Computed values

At the HSE06+D3 level, a sheet of ordered MoSe0.5S1.5 in Pm (1L) shows a mean distance to the closest neighbouring atom of 2.401 Å, a separation of the outermost nuclei along the surface normal of 3.251 Å, a cell parameter a of 3.168 Å and a lattice parameter b of 5.484 Å.

According to DFT (PBEsol), the Mn3Rh(111) surface in Pm-3m (6.2-Å-thick slab) (remark: doubtful) has a mean distance to the closest neighbouring atom of 2.481 Å, a height difference between the highest and lowest nuclei in the film of 4.106 Å and a shortest interatomic distance d_min of 2.464 Å.

According to r2SCAN meta-GGA, the Y6Rh5Ga(001) surface in Immm (14.5-Å-thick slab) has a mean distance to the closest neighbouring atom of 2.879 Å, a height difference between the highest and lowest nuclei in the film of 12.42 Å and a shortest interatomic distance d_min of 2.751 Å.

According to HSE06 hybrid DFT, the MgAg2SiSSe3(010) surface in Cm (8.1-Å-thick slab) has a mean distance to the closest neighbouring atom of 2.346 Å, a height difference between the highest and lowest nuclei in the film of 8.169 Å and a shortest interatomic distance d_min of 2.205 Å.

According to r2SCAN meta-GGA, the (010) surface of RaN2 in C2/c (6.7 Å film) has a mean distance to the closest neighbouring atom of 1.731 Å, a height difference between the highest and lowest nuclei in the film of 5.288 Å and a shortest interatomic distance d_min of 1.198 Å.

At the HSE06 hybrid DFT level, the (100) surface of CaSnO3 in Pnma (8.5 Å film) shows a mean distance to the closest neighbouring atom of 2.062 Å, a height difference between the highest and lowest nuclei in the film of 7.604 Å and a shortest interatomic distance d_min of 1.939 Å.

According to r2SCAN meta-GGA, the TiRh8(110) surface in I4/mmm (5.7-Å-thick slab) has a mean distance to the closest neighbouring atom of 2.612 Å, a height difference between the highest and lowest nuclei in the film of 3.622 Å and a shortest interatomic distance d_min of 2.606 Å.

At the r2SCAN meta-GGA level, the 1T-palladium diselenide(11-20) surface (7.5-Å-thick slab) shows a mean distance to the closest neighbouring atom of 2.481 Å, a height difference between the highest and lowest nuclei in the film of 6.119 Å and a shortest interatomic distance d_min of 2.414 Å.

At the r2SCAN meta-GGA level, the C40 niobium disilicide(0001) surface (13.1-Å-thick slab) shows a mean distance to the closest neighbouring atom of 2.569 Å, a height difference between the highest and lowest nuclei in the film of 11.02 Å and a shortest interatomic distance d_min of 2.545 Å.

At the r2SCAN meta-GGA level, the Pt4Cu3(100) surface in I4/mmm (6.8-Å-thick slab) shows a mean distance to the closest neighbouring atom of 2.523 Å, a height difference between the highest and lowest nuclei in the film of 6.112 Å and a shortest interatomic distance d_min of 2.399 Å.

According to HSE06 hybrid DFT, the Ba2CoB2O6(100) surface in C2/m (4.2-Å-thick slab) (remark: not the ground state) has a mean distance to the closest neighbouring atom of 1.682 Å, a height difference between the highest and lowest nuclei in the film of 3.768 Å and a shortest interatomic distance d_min of 1.359 Å.

According to DFT (PBEsol), the (110) surface of MnFe8 in I4/mmm (11.8 Å film) has a mean distance to the closest neighbouring atom of 2.390 Å, a height difference between the highest and lowest nuclei in the film of 9.820 Å and a shortest interatomic distance d_min of 2.348 Å.

At the HSE06 hybrid DFT level, the Tl2TeCl2Br4(110) surface in C2/m (11.9-Å-thick slab) shows a mean distance to the closest neighbouring atom of 2.772 Å, a height difference between the highest and lowest nuclei in the film of 9.514 Å and a shortest interatomic distance d_min of 2.503 Å.

According to r2SCAN meta-GGA, the V6Fe7(10-11) surface in R-3m (7.8-Å-thick slab) (remark: doubtful) has a mean distance to the closest neighbouring atom of 2.418 Å, a height difference between the highest and lowest nuclei in the film of 7.603 Å and a shortest interatomic distance d_min of 2.318 Å.

According to r2SCAN meta-GGA, the Ag2SiTe3(010) surface in Imm2 (19.4-Å-thick slab) has a mean distance to the closest neighbouring atom of 2.596 Å, a height difference between the highest and lowest nuclei in the film of 17.45 Å and a shortest interatomic distance d_min of 2.458 Å.

According to DFT (PBEsol), the MgHfN2(10-10) surface in R-3m (4.6-Å-thick slab) has a mean distance to the closest neighbouring atom of 2.041 Å, a height difference between the highest and lowest nuclei in the film of 4.736 Å and a shortest interatomic distance d_min of 1.976 Å.

At the r2SCAN meta-GGA level, the (001) surface of YNi4P2 in P42/mnm (3.6 Å film) shows a mean distance to the closest neighbouring atom of 2.242 Å, a height difference between the highest and lowest nuclei in the film of 1.997 Å and a shortest interatomic distance d_min of 2.153 Å.

At the HSE06 hybrid DFT level, the TlGaO2(010) surface in Ima2 (8.0-Å-thick slab) shows a mean distance to the closest neighbouring atom of 1.984 Å, a height difference between the highest and lowest nuclei in the film of 6.601 Å and a shortest interatomic distance d_min of 1.744 Å.

According to r2SCAN meta-GGA, the Zr3Ru2Si4(010) surface in C2/m (8.0-Å-thick slab) has a mean distance to the closest neighbouring atom of 2.487 Å, a height difference between the highest and lowest nuclei in the film of 6.242 Å and a shortest interatomic distance d_min of 2.297 Å.

According to DFT (PBEsol), the (010) surface of LiTaO3 (lithium tantalate) in Cmcm (11.3-Å-thick slab) has a mean distance to the closest neighbouring atom of 1.875 Å, a height difference between the highest and lowest nuclei in the film of 9.777 Å and a shortest interatomic distance d_min of 1.784 Å.

At the DFT (PBEsol) level, the La5FeAg2(010) surface in Pbam (12.2-Å-thick slab) shows a mean distance to the closest neighbouring atom of 2.775 Å, a height difference between the highest and lowest nuclei in the film of 10.61 Å and a shortest interatomic distance d_min of 2.367 Å.

According to DFT (PBEsol), a (0001) film of BaPb3 (thickness of about 14 Å, with substitution of the outermost Pb by Sb) has a mean distance to the closest neighbouring atom of 3.300 Å, a separation of the outermost nuclei along the surface normal of 11.26 Å and a substituent–host nearest-neighbor distance in the film of 3.303 Å.

At the r2SCAN meta-GGA level, the (100) surface of La2Al2Ge in Cmcm (8.2 Å film) shows a mean distance to the closest neighbouring atom of 2.816 Å and a shortest interatomic distance d_min of 2.515 Å.

At the r2SCAN meta-GGA level, the (100) surface of ThCr2Si2-type SrCo2Si2 in I4/mmm (5.8 Å film) shows a mean distance to the closest neighbouring atom of 2.378 Å, a height difference between the highest and lowest nuclei in the film of 4.548 Å and a shortest interatomic distance d_min of 2.148 Å.

According to r2SCAN meta-GGA, the (0001) surface of Pd2SnSe3 in P-3m1 (5.0 Å film) has a mean distance to the closest neighbouring atom of 2.543 Å, a height difference between the highest and lowest nuclei in the film of 3.207 Å and a shortest interatomic distance d_min of 2.505 Å.

According to r2SCAN meta-GGA, the Ti6CuGa2(10-10) surface in P-62m (6.3-Å-thick slab) has a mean distance to the closest neighbouring atom of 2.633 Å, a height difference between the highest and lowest nuclei in the film of 4.807 Å and a shortest interatomic distance d_min of 2.522 Å.

At the DFT (PBEsol) level, a (11-20) film of ordered YAs0.5Sb0.5 (ca. 8 Å thick, in the ordered crystal's own setting, outermost Y sites occupied by Lu) shows a mean distance to the closest neighbouring atom of 2.814 Å, a separation of the outermost nuclei along the surface normal of 6.465 Å and a substituent–host nearest-neighbor distance in the film of 2.752 Å.

According to r2SCAN+rVV10, a sheet of SnInS2Br in P2_1/m (1L) has a mean distance to the closest neighbouring atom of 2.497 Å, a separation of the outermost nuclei along the surface normal of 6.473 Å, a cell parameter a of 5.597 Å and a lattice parameter b of 7.721 Å.

According to HSE06 hybrid DFT, the Sr2Cu2ZnO2S2(100) surface in I4/mmm (4.0-Å-thick slab) has a mean distance to the closest neighbouring atom of 2.209 Å, a height difference between the highest and lowest nuclei in the film of 5.799 Å and a shortest interatomic distance d_min of 2.002 Å.

At the r2SCAN meta-GGA level, the CuGaGe(110) surface in F-43m (8.2-Å-thick slab) shows a mean distance to the closest neighbouring atom of 2.486 Å, a height difference between the highest and lowest nuclei in the film of 6.273 Å and a shortest interatomic distance d_min of 2.430 Å.

At the DFT (PBEsol) level, the (110) surface of CrIrGa2 in Fm-3m (10.7 Å film) shows a mean distance to the closest neighbouring atom of 2.564 Å, a height difference between the highest and lowest nuclei in the film of 8.991 Å and a shortest interatomic distance d_min of 2.504 Å.

At the DFT (PBEsol) level, the AgMnSe2(11-20) surface in R3m (3.7-Å-thick slab) (remark: not the ground state) shows a mean distance to the closest neighbouring atom of 2.420 Å, a height difference between the highest and lowest nuclei in the film of 2.628 Å and a shortest interatomic distance d_min of 2.344 Å.